DFT results

Q: What does DD-r²SCANH give for wurtzite AlP (P63mc)?
A: The DD-r²SCANH direct–fundamental gap difference Eg,dir − Eg is 0.63 eV.